AFQMC on cohesion (against r2SCAN+rVV10) run on NaSbBr₆ [R3, #146] finished: correction by AFQMC to the cohesive energy = -0.05 eV per atom
AFQMC on cohesion (against r2SCAN) run on PbGe(AsO₄)₂ [C2/m, #12] finished: correction by AFQMC to the cohesive energy = 0.06 eV per atom
AFQMC on cohesion (against r2SCAN) run on Si₃As₄ [P4̄3m, #215] finished: correction by AFQMC to the cohesive energy = 0.05 eV per atom
AFQMC on cohesion (against r2SCAN+rVV10) run on anti-Ruddlesden-Popper Ba4Sb2O [I4/mmm] finished: correction by AFQMC to the cohesive energy = -0.29 eV per atom
AFQMC on cohesion (against r2SCAN+rVV10) run on anti-Ruddlesden–Popper Ca₄As₂O finished: correction by AFQMC to the cohesive energy = -0.39 eV per atom
AFQMC on cohesion (against r2SCAN) run on AgAsTeO₆ [P312, #149] finished: correction by AFQMC to the cohesive energy = 0.00 eV per atom
AFQMC on cohesion (against r2SCAN) run on chalcopyrite-type CuPN₂ finished: correction by AFQMC to the cohesive energy = 0.01 eV per atom
AFQMC on cohesion (against r2SCAN) run on barium copper sulfide fluoride (BaCuSF) [P4/nmm, #129] finished: correction by AFQMC to the cohesive energy = -0.11 eV per atom
AFQMC on cohesion (against r2SCAN) run on MgZnC [F4̄3m, #216] finished: correction by AFQMC to the cohesive energy = -0.12 eV per atom